Simulation summary

## SiH2Cl/Mo3Si(110) (Si termination, PF3 precoverage 3.7 nm⁻²), periodic surface cell of 1.35 square nanometres
optB88-vdW//rev-vdW-DF2 results
remark: the same calculation in rev-vdW-DF2 missed its lab check on clean surfaces
reaction energy to form it from the gases SiH4, HCl and H2: -1.51 eV
coverage-induced change in adsorption energy from the clean surface (positive if weaker): 0.42 eV